We ran r²SCAN+rVV10 on hexagonal ZrReS4 (P-6m2, No. 187) (remark: doubtful: it includes the strain energy of another functional's geometry) and found that its energy of formation is -0.98 eV/atom. When zinc blende SiGe (uniaxially strained by -2% along [111]) is calculated with PET-OMAD-S (machine-learned potential), the volume is 21.0 Å³/atom. When ZrTe2 (P63/mmc) is calculated with LDA, the density of states within about 0.4 eV of the Fermi level is 0.489 states/eV per atom and the energy relative to the Cmce structure is 105.6 meV/atom. When trigonal Ga2NP (P3m1, No. 156) (at the lattice parameters of Al2NP) is calculated with PBEsol, the lowest optical phonon at the zone centre (negative if imaginary) is 83.31 cm⁻¹. When IrPtGeSi (Pm) is calculated with PET-OMAD-S (machine-learned potential), the volume is 15.1 Å³/atom. We ran PBEsol on triclinic HfMoPt8 (P-1, No. 2) (uniaxially strained by -2.4% along [001]) and found that its lattice constant a is 4.872 Å, its lattice constant b is 4.860 Å, its lattice constant c is 7.186 Å, its density is 20.02 g/cm³, its mean distance to the nearest neighbour is 2.712 Å and its shortest distance from Mo to its first shell of neighbours is 2.707 Å. We ran rev-vdW-DF2 on GeSi3C3Sn (P3m1) (at 1.5 GPa) and found that its density of states within about 0.2 eV of the Fermi level is 0.223 states/eV per atom. We ran PET-MAD-S 1.6 (machine-learned potential) on LiAg (Pm-3m) (on the lattice of MgAg) (remark: without LO-TO splitting) and found that its top optical phonon is 257 cm-1.